First-principles data

Crystal, Symmetry, Theory, Result
KHfS₂F, P2₁/m, r2SCAN, average QTAIM atomic volume of K 20.6 Å3; average QTAIM atomic volume of Hf 11.8 Å3; average QTAIM atomic volume of S 32.2 Å3; average QTAIM atomic volume of F 16.8 Å3
K3GdGe3O8(OH)2, Pnma, r2SCAN, 4s-projected electron count per Ge site in the occupied bands 0.6; occupied Ge 4s band center relative to the valence band maximum -6.75 eV; 4p-projected electron count per Ge site in the occupied bands 1.0; occupied Ge 4p band center relative to the valence band maximum -3.57 eV; 2p-projected electron count per O site in the occupied bands 5.0; occupied O 2p band center relative to the valence band maximum -1.91 eV
Ba₃Rh₄Ge₁₆, I4/mmm, r2SCAN, density of states at the Fermi level 0.46 per eV per atom
LaNi₂Al₅, Immm, r2SCAN, absorptive part of the interband relative permittivity at 3 eV 15; absorptive part of the interband relative permittivity at 5 eV 9.4
Hf₂ZrNbO, P4/mmm, r2SCAN, density of states at the Fermi level 0.52 per eV per atom
Sn₄AsTe₃, P4/mmm, r²SCAN+rVV10, ΔE_f -0.18 eV atom⁻¹
Pb₂YUS₆, R3, r²SCAN+rVV10, occupied U 5f band center relative to the valence band maximum -0.85 eV; 3p-projected electron count per S site in the occupied bands 4.6; occupied S 3p band center relative to the valence band maximum -1.98 eV
PdPt₆Sb, P4/mmm, r2SCAN, avg. Bader charge (Pd) 0.16 e; avg. Bader charge (Pt) -0.21 e; avg. Bader charge (Sb) 1.10 e